Computed values

ordered Sc₀.₄In₀.₂Ga₀.₄N in #166 by DFT-PBEsol -> hole mass (harmonic mean over directions) 0.698 m_e